We ran GGA-PBEsol on Ti3Ta3Al2C4 [P3m1] and found that its volume is 12.8 Å³/atom.